{"compound": "V2Ag3Sb4", "space_group": "P63/mmc", "method": "r²SCAN", "computed band gap with spin-orbit coupling [eV]": 0.00}
{"compound": "CuCoV4O12", "space_group": "P1", "method": "r2SCAN+U", "gap slope with pressure [meV/GPa]": 7.4, "computed gap slope with log volume [eV]": -0.50, "computed least direct gap slope with log volume [eV]": -0.50, "log moment slope with log volume": 0.00, "hydrostatic bulk modulus [GPa]": 67.5}